Computed values

(Sc + Cl)-doped rutile TiO2 (16-f.u. cell, 1 Ti replaced with Sc, 1 O replaced with Cl) (lowest arrangement found, stress-free, space group Cm, the ideal rutile cell's axes a ≤ b, single domain at 0 K and fixed strain) was studied in DFT (LDA) (remark: the same calculation in r2SCAN+rVV10 missed its lab check; the rutile cell can't hold a distortion that may lower it; the cell is polar, so this may be a frozen ferroelectric's response; undoped rutile TiO2 comes out much too soft), where its mean static permittivity equals 123, its static permittivity along a equals 101, its static permittivity along b equals 101 and its static permittivity along c equals 166. Within ωB97M-V/SMD//B3LYP-D4, F⁻-assisted H2O2 oxidation of the Si–H bond in Si(OH)3-H in water (3 further explicit waters, etchant at 1 mol/L, its parts already together, multistep oxidation) (remark: this method missed its lab check; probably too high, as this functional overestimates saddles with a long O-O bond) is found to have a Gibbs energy of the second transition state relative to the separated reactants (H-O forms, Si-H breaks, O-O breaks and H transfer, 25 °C) of 103.1 kJ/mol. Within ωB97M-V/SMD//B3LYP-D4 with 12 explicit outer waters, the aqueous reduction reaction [VOF2(OH)(H2O)]⁻ + H2O + H⁺ + e⁻ ⟶ [VF2(OH)2(H2O)2]⁻ (remark: the method's mean absolute error on like measurements is 0.19 V) is found to have a standard reduction potential vs SHE of 0.46 V. A magnesium interstitial defect (Mg_i) in Ge4Se3S (space group P-1) (an ordered alloy) was studied in r2SCAN+rVV10, where its Bader charge of the Mg atom (defect charge +2) equals 1.66 e. the transition state of chlorine in-diffusion at the (111) surface of molybdenum (1.9 Cl atoms/nm², between its most stable site on the surface and that 2.15 to 4.3 Å deep) was studied in rev-vdW-DF2 (remark: the saddle leads to a state with a displaced host atom), where its height of Cl above the clean surface's top atoms equals -3.65 Å, its distance from Cl to the nearest Mo equals 2.18 Å and its Bader charge of Cl equals -0.89 e. a stack of two MoSSe monolayers with opposing dipoles (S-Mo-Se/Se-Mo-S) in the AbA BcB arrangement (under a vertical pressure of 8 GPa, sites lettered from the bottom, anions in capitals) was studied in r2SCAN+rVV10 (remark: not checked against measurements), where its interlayer spacing between the facing atomic planes equals 2.758 Å, its electrostatic potential step (vacuum above minus below) equals -105.6 mV, its interlayer shear mode of rigid layers equals 35.1 cm-1, its interlayer breathing mode of rigid layers equals 62.3 cm-1, its splitting of the top two valence bands at K equals 134 meV and its mean electrostatic potential at the upper layer's atoms minus the lower's equals -99.0 mV. Within DFT-r2SCAN, a tantalum-on-hafnium substitution complexed with an yttrium-on-hafnium substitution (Ta_Hf–Y_Hf) in m-HfO2 (charge 0) is found to have a Bader charge of O (one atom 3.0 Å from the defect's centre, the higher in value of 2 sorts there) of -1.27 e, a Bader charge of Hf (one atom 3.1 Å from the defect's centre) of 2.64 e, a Bader charge of O (one atom 3.3 Å from the defect's centre) of -1.36 e, a Bader charge of O (one atom 3.7 Å from the defect's centre) of -1.33 e, a Bader charge of O (one atom 3.8 Å from the defect's centre) of -1.36 e and a Bader charge of O (one atom 4.0 Å from the defect's centre) of -1.33 e. Within DFT-PBEsol, Hf0.5Zr0.5O2:Ca,Ta (3.12 and 6.25 cat%, respectively) in the monoclinic P21/c phase (stress-free, one quasi-random Zr15Hf14Ta2CaO64 cell) is found to have a mean static permittivity (at fixed strain) of 19.9, a lowest principal static permittivity (at fixed strain) of 16.1, a middle principal static permittivity (at fixed strain) of 20.7 and a highest principal static permittivity (at fixed strain) of 22.8. the dissociation of SiHCl3* into SiHCl2* and Cl* on the Si-terminated (112) surface of tetragonal MoSi2 precovered with 8.1 Cl atoms/nm² (1.24 nm² cell) was studied in harmonic transition-state theory on r2SCAN+rVV10//rev-vdW-DF2 (remark: the same calculation in rev-vdW-DF2 missed its lab check on clean surfaces' barriers; the surface itself rearranges; the layer has a lower arrangement that the search missed; the layer rearranges into a higher form than its reference, and a lower one may exist; may include a further rebuilding of the surface), where its log10 of the forward rate constant in s⁻¹ (200 °C) equals -20.0, its log10 of the forward rate constant in s⁻¹ (300 °C) equals -14.5 and its log10 of the forward rate constant in s⁻¹ (400 °C) equals -10.6. Within r2SCAN+rVV10, a Br atom (in AlBr2; bonded to Al; accepting an H bond from O; one of 2 alike) of the adsorbed product of the step O-H* + AlBr3 → O-AlBr2* + HBr on hydroxylated α-Al2O3(0001) (15.3 bridging OH/nm²) (coverage 0.73 per nm²) (remark: the product may have lower forms) is found to have a bond length Br-Al of 2.49 Å, a hydrogen-bond length from H to its acceptor (accepted from O) of 2.25 Å and a height above the adsorbate-free surface's top heavy atom of 2.7 Å. An F atom (bonded to C; F-C 1.37 Å; one of 3 alike) of intact adsorbed hexafluoroacetylacetone (enol) on clean MgO(100) surface (coverage 0.71 per nm²) was studied in HSE06 ΔSCF on r2SCAN+rVV10 geometries (remark: not checked against measurements; at best metastable, as a reacted form is lower; a bond of the surface opens), where its core-level F 1s binding-energy shift (relative to F bonded to C in gaseous Hhfac, a mean over 3 such atoms) equals -2.40 eV. Within harmonic transition-state theory on r2SCAN+rVV10//rev-vdW-DF2, the reaction Zr(MeCp)* + H* → Zr* + MeCpH* on Si-terminated ZrSi2(021) (axes c < a < b) (MeCpH: 1-methylcyclopentadiene) (remark: the same calculation in rev-vdW-DF2 missed its lab check on barriers; the path's real top is probably higher; only an estimate, as no saddle converged) is found to have a log10 of the forward rate constant in s⁻¹ (200 °C, per site at unit coverages) of -21.7, a log10 of the forward rate constant in s⁻¹ (300 °C, per site at unit coverages) of -15.4, a log10 of the forward rate constant in s⁻¹ (400 °C, per site at unit coverages) of -11.0 and a log10 of the backward rate constant in s⁻¹ (300 °C, per site at unit coverages) of 4.3. HF2⁻ attack with Si–N bond breaking at the Si(NH2)2-NH site of a Si(NH2)2NH(SiH2NH)3 ring cluster representing silicon nitride in aqueous medium (3 further explicit waters, etchant at 1 mol/L, associative path) was studied in LC-ωPBE-D3(BJ)/SMD//B3LYP-D4 (remark: this method missed its lab check), where its Gibbs energy of the reactant complex relative to the separated reactants (25 °C) equals 16.1 kJ/mol, its Gibbs energy of the first transition state relative to the separated reactants (Si-F forms, 25 °C) equals 37.5 kJ/mol, its Gibbs energy of the first intermediate relative to the separated reactants (adduct, 25 °C) equals -19.5 kJ/mol, its Gibbs energy of the second transition state relative to the separated reactants (2 H transfers, 25 °C) equals 40.0 kJ/mol, its Gibbs energy of the second intermediate relative to the separated reactants (adduct, 25 °C) equals 22.7 kJ/mol and its Gibbs energy of the third transition state relative to the separated reactants (Si-N breaks, 25 °C) equals 30.5 kJ/mol. Within r2SCAN+rVV10, the reaction Si-O + HCl → Si-Cl + H-O of one molecule with one Si-O bond in boron-doped amorphous silica (4 B per 15 Si, Si30B8O72 supercell) (at one 1.62 Å bond picked as typical, with the attacked Si bonded to 4 O, and the leaving O to 2 Si at an angle of 151° to the bond, in the product) (remark: the glass is a bond-switching model) is found to have a distance from the attacked Si to the leaving O of 3.03 Å, a distance from the attacked Si to the molecule's Cl of 2.03 Å, a distance from the molecule's Cl to the transferred H of 2.58 Å and a distance from the leaving O to the transferred H of 0.97 Å. Within r2SCAN with semicore states, an O atom (bonded to 3 In and 1 Zn at 2.05 to 2.15 Å) in amorphous In-Zn oxide (In:Zn = 5:1) (defect-free, quenched sample 7) (remark: such values missed their lab check; a learned potential made the glass) is found to have a quadrupole coupling C_Q of ¹⁷O of 2.92 MHz. Within r2SCAN ΔSCF, a Zn atom (neighbours O at 1.95, 1.96, 2.05 and 2.18 Å; H at 1.83 Å; nearest metal Zn at 2.76 Å; 1.83 Å from the defect) at an O vacancy with one H 4.6 Å away (charge -1; as H on metal; the missing O was bonded to 3 In and 1 Zn; the metals nearest to the vacant site are In at 1.7 Å, In at 2.3 Å, In at 2.5 Å, In at 2.5 Å and Zn at 3.5 Å) in amorphous In-Zn-O with In:Zn = 1:1 (remark: not checked against measurements; a learned potential made the glass; it may ionize in a larger cell; metals trap two of the electrons, and in HSE06 such forms are almost never as stable as charge +1; without the cell's charged background, about 0.2 eV higher per unit of positive charge) is found to have a core-level Zn 2p binding-energy shift (relative to its element's mean in the defect-free film) of -0.22 eV. A boron-on-carbon substitution complexed with a boron-on-carbon substitution (B_C–B_C) in 3C-SiC (3C polytype, charge +1, spin 1/2, about Cs symmetry, nucleus: Si with 3 C at 1.88 to 1.89 Å and 1 B at 1.96 Å, 1.96 Å from the atom with the most spin, mean of 2 alike) was studied in DFT-HSE06 (remark: probably depends on the cell's size; the isotropic part lacks core polarization), where its isotropic ²⁹Si hyperfine coupling a equals 13.0 MHz and its axial ²⁹Si hyperfine coupling b (A∥ = a + 2b) equals -4.42 MHz. Within PBEsol on r2SCAN geometries, Bi interstitial in a-TiB2 (relaxed from the largest voids, mean over sites) (remark: the same calculation in r2SCAN missed its lab check; a learned potential made the glass; the glass settled further at some sites; an estimate, as the glass settled further at some sites; single hops understate the barrier to diffusion) is found to have a solution energy at the easiest hop's saddle (against bulk Bi) of 7.39 eV. AlCl3 adsorbed on Al-terminated RuAl(100) precovered with 1.9 PF3 per nm² (1.07 nm² cell) was studied in RPBE//rev-vdW-DF2 (remark: the same calculation in rev-vdW-DF2 missed its lab check on clean surfaces), where its adsorption energy (negative if bound) equals -1.40 eV and its change in adsorption energy from the clean surface (positive if weaker) equals 0.28 eV. an O vacancy filled by one H in amorphous In-Ga-Sn oxide, In:Ga:Sn atomic ratio 4:1:1 was studied in DFT-r2SCAN (remark: a learned potential made the glass; not checked against measurements; leaves out levels buried in the valence band; some of its traps are shallow in r2SCAN, and may ionise in a larger cell), where its standard deviation over sites of the filled Kohn-Sham defect level (charge -1) equals 0.27 eV. An F atom (bonded to Ta; accepting an H bond from O; one of 4 alike) of intact adsorbed TaF5 on α-cristobalite SiO2(101) with OSiMe3 and OH coverages of 2.4 and 2.4 nm⁻² (coverage 0.61 per nm²) was studied in r2SCAN+rVV10 (remark: one of several forms of this termination), where its bond length F-Ta equals 1.90 Å, its hydrogen-bond length from H to its acceptor (accepted from O) equals 1.89 Å and its height above the adsorbate-free surface's top heavy atom equals -2.0 Å. the fourth first-order saddle point for hydrolytic rupture of the Si-N bond of the SiF3-NHSiH3 cluster (a model of silicon nitride), assisted by H2SO4, in aqueous solution (3 further explicit waters, etchant at 1 mol/L, its parts already together, associative path; at this point: Si-O breaks and H transfer) was studied in B3LYP-D4/C-PCM, where its Si-N distance (bond to the leaving group) equals 1.931 Å and its magnitude of the imaginary frequency equals 70 cm-1. The reaction Ga* + 3 F* + 2 Ga(NMe2)3(g) → 3 GaF(NMe2)2(g) at the added Ga atom (originally bonded to 6 F) on GaF3(01-12) with one added GaF3 unit (2.01 nm² cell) was studied in HSE06-D3(BJ)//r2SCAN+rVV10 (remark: r2SCAN+rVV10 missed its lab check on which materials etch), where its overall reaction energy per atom removed equals 1.79 eV. A surface Pt atom (bonded to 9 Pt, and to Si of the adsorbate; 0.1 Å above the adsorbate-free surface's top heavy atom) beside reacted Si2H6 (split into 2 × SiH (on Pt) and 4 × H (on Pt)) on bare Pt(111) slab (coverage 0.94 per nm²) was studied in PBEsol ΔSCF on r2SCAN+rVV10 geometries (remark: its lab check passed, but had no case like this; other products may be lower), where its core-level Pt 4f7/2 binding energy (from the Fermi level, calibrated to one measured line) equals 71.39 eV and its core-level Pt 4f7/2 binding-energy shift (relative to the substrate's own line) equals 0.32 eV.